DFT results

According to r²SCAN, an O atom (bonded to 1 In and 3 Zn; 3.82 Å from the defect) at interstitial H (charge -1; as H on metal; nearest metals Ga at 1.6 Å, Zn at 2.4 Å, Zn at 2.4 Å, Zn at 2.8 Å and In at 3.0 Å) in amorphous InGaZnO<sub>4</sub> with a low mass density of 5.24 g cm⁻³ (remark: not checked against measurements; a learned potential made the glass; usually not the lowest form at this charge; without the cell's charged background, about 0.2 eV higher per unit of positive charge; with the core hole its sign may differ) has an initial-state O 1s core-level binding energy shift relative to the O average in the defect-free film of -0.19 eV and an initial-state contribution to the O 1s binding energy shift, referenced to the same atom with no defect present of -0.11 eV.